DFT results

At the PBEsol level, IrCo2Pt [I-4m2] (+1% biaxial strain in the (100) plane, other dimensions held) shows a mean nearest-neighbor separation of 2.605 Å, a distance from platinum to the closest atom in its first coordination shell of 2.605 Å and a maximum first-shell Pt–neighbour separation r_max of 2.637 Å.